DFT results

polar orthorhombic (Pca21) ZrO2 with Ho on 12.5% of the cation sites and compensating vacancies on 3.12% of the O sites, stress-free, one quasi-random Zr28Ho4O62 cell
functional: r2SCAN meta-GGA
remark: not checked against measurements; a more distorted form of the stress-free polar phase is lower
lattice constant a: 5.299 Å
lattice constant b: 5.112 Å
lattice constant c: 5.165 Å